HISS predicts that H interstitial near the amorphous La2O3/amorphous SiO2 interface (1.6 Å into the amorphous La2O3 from interface 2, bonded to 1 La + 1 O at charge +1, bonded to 4 La at charge -1) (remark: one site in one model; a metastable level in HSE06; the H stays a proton, with its electrons on the stack's own atoms; the same calculation in HSE06 missed its lab check) has a (+1/0) charge transition level above the a-La2O3 VBM of 4.70 eV.
r2SCAN meta-GGA gives an O vacancy with added 2 H near the interface of amorphous La2O3 on amorphous HfO2 (0.5 Å into the amorphous HfO2 from interface 1) (remark: one site in one model; a metastable level in HSE06; the glass itself may hold the carrier; the passivant doesn't stay bonded at the defect; includes a wider rearrangement of the stack; its depth differs with its charge; the same calculation in HSE06 missed its lab check) a (+4/+3) charge transition level above the a-La2O3 VBM of 2.81 eV and a (+3/+2) charge transition level above the a-La2O3 VBM of 0.35 eV.